bare W(110), reaction [S]* + Si2Cl6 → Cl* + [S]Si(SiCl3)Cl2* at a full inhibitor layer of butanethiol (bound by BuSH → C4H9* + S* + ½ H2; 2.7 per nm²), 1.48 nm² cell | r2SCAN+rVV10 (remark: an unconfirmed saddle) | transition-state Bader charge of the reacting W atom 0.26 e | transition-state Bader charge of the reacting S atom -0.87 e | transition-state Bader charge of the reacting Si atom 1.70 e | transition-state Bader charge of the reacting Cl atom -0.62 e